Calculated properties

Q: What does PET-OMat-S (machine-learned potential) give for tetragonal Sr3HfMn2O9 (P4mm) ((001) biaxial strain, ε = -2.25%)?
A: The strain-induced change in total energy is 11.58 meV/atom and the mean biaxial stress (tension positive) is -5.389 GPa.

Q: What does MEAM (force field) give for MnCoNi6 (P4/mmm) (+3% uniaxial strain along [001], other dimensions held)?
A: The strain-induced change in total energy is 7.581 meV/atom and the σ_uniaxial (tensile > 0) is 7.089 GPa.

Q: What does EAM (force field) give for tetragonal CoNiAl2 (P4/mmm) ((100) biaxial strain, ε = -1.2%)?
A: The strain-induced change in total energy is 2.228 meV/atom and the mean biaxial stress (tension positive) is -2.575 GPa.

Q: What does r2SCAN meta-GGA give for RuCo2NiSi8 (Pmmm) (+1.5% biaxial strain in the (001) plane, other dimensions held) (remark: doubtful)?
A: The strain-induced change in total energy is 7.373 meV/atom.